Simulation summary

Task: estimate the LAK on r2SCAN geometries result for an O atom (bonded to 1 In, 2 Ga and 1 Zn; 3.58 Å from the defect) at an O vacancy (charge 0; the missing O was bonded to 1 In, 2 Ga and 1 Zn; nearest metals Ga at 1.5 Å, Zn at 1.7 Å, Ga at 2.4 Å, In at 2.5 Å and In at 3.5 Å) in amorphous InGaZnO4 (cooled at 270 K/ps) (remark: such values missed their lab check; a learned potential made the glass).
Answer: ¹⁷O quadrupole coupling constant (C_Q) -2.12 MHz